{"formula": "MgO", "sg": "#225", "case": "N dopant on an O site (NO), charge +2, spin 1/2, about C2v symmetry, nucleus: Mg with 5 O at 1.93 to 2.16 Å and 1 N at 1.98 Å, 1.98 Å from the atom with the most spin, mean of 2 alike", "xc": "DD-PBE0 on HSE06 geometries", "remark": "this charge is never the stable one", "quadrupole coupling eQVzz/h of ²⁵Mg [MHz]": 10.8, "net spin on the atom (in its Voronoi cell) [electrons]": -0.003}
{"formula": "five-coordinate site of α-AlF3(01-12)", "case": "reaction Al(hfac)2* + F* + Hhfac(g) → Al(hfac)3* + HF(g) at a top Al atom (originally bonded to 5 F), 1.92 nm² surface cell", "xc": "RPBE//r²SCAN+rVV10", "remark": "not checked against measurements; a state may be metastable", "reaction energy of the ligand's uptake [eV]": 1.24}
{"formula": "w-GaN with 12.5% Hf and 4.17% compensating vacancies on the cation sublattice", "case": "stress-free, Ga40Hf6N48 SQS supercell, one configuration, monodomain", "xc": "HSE06", "remark": "not checked against measurements", "piezoelectric constant e33 [C/m²]": 1.39, "piezoelectric constant e31 [C/m²]": -0.32, "piezoelectric constant e15 [C/m²]": -0.24, "piezoelectric constant e31,f of a clamped film [C/m²]": -0.81}
{"formula": "(010)-oriented YF3 surface", "case": "top Y atom (originally bonded to 8 F), 1.66 nm² surface cell", "xc": "r²SCAN+rVV10", "Bader charge of the Y atom [e]": 2.43, "length of the Y atom's shortest bond to the surface [Å]": 2.22}
{"formula": "GaN(10-10), with one F on each top Ga and one H on each top N", "case": "surface N atom (bonded to 4 Ga; 2.5 Å below the surface's top heavy atom; one of 6 alike)", "xc": "PBEsol ΔSCF on r²SCAN+rVV10 geometries", "remark": "its lab check passed, but had no case like this", "core-level N 1s binding energy (from the vacuum level, calibrated to one measured line) [eV]": 403.99, "core-level N 1s binding-energy shift (relative to the substrate's own line) [eV]": 0.16}
{"formula": "gas-phase reaction MoF6 + C6H5OH → Mo(OC6H5)F5 + HF", "case": "second reactant: a molecular model of a phenolic hydroxyl; surface modeled: an oxidised carbon mask, or a resist", "xc": "PW6B95-D3(BJ)//ωB97X-D3(BJ)", "remark": "not checked against measurements", "activation enthalpy at 298 K (from separated reactants, singlet path) [kJ/mol]": 48.4}
{"formula": "ZnGaInO4", "sg": "#10", "case": "Ag dopant on a Ga site (AgGa), Ga and Zn ordered in rows, charge -1, spin 1/2, about Cs symmetry, nucleus: O with 1 Ag at 2.09 Å and 3 In at 2.16 to 2.19 Å, 2.09 Å from the atom with the most spin", "xc": "HSE06", "isotropic ¹⁷O hyperfine coupling a [MHz]": -53.5, "axial ¹⁷O hyperfine coupling b (A∥ = a + 2b) [MHz]": -19.9, "quadrupole coupling eQVzz/h of ¹⁷O [MHz]": -2.05, "field-gradient asymmetry η": 0.08, "net spin on the atom (in its Voronoi cell) [electrons]": 0.119, "net s spin on the atom (in its PAW sphere) [electrons]": 0.007}
{"formula": "bare silicon (001) wafer surface, 2×1 reconstructed", "case": "reaction SiH2Br2(g) → SiH2Br* + Br* (dissociative adsorption; the two halves go to the two atoms of one dimer) at whichever two nearby dimer atoms give the lowest path (bare Si and bare Si), 2.36 nm² surface cell", "xc": "transition-state theory on RPBE//r²SCAN+rVV10", "remark": "r2SCAN+rVV10 missed its lab check on barriers", "log10 of the rate of crossing the barrier in s⁻¹ (from the gas at 1 Torr, per free site, 400 °C)": -0.5, "log10 of the rate of crossing the barrier in s⁻¹ (from the gas at 1 Torr, per free site, 600 °C)": -0.2, "log10 of the rate of crossing the barrier in s⁻¹ (from the gas at 1 Torr, per free site, 800 °C)": 0.1, "log10 of the rate of crossing the barrier in s⁻¹ (from the gas at 1 Torr, per free site, 1000 °C)": 0.3}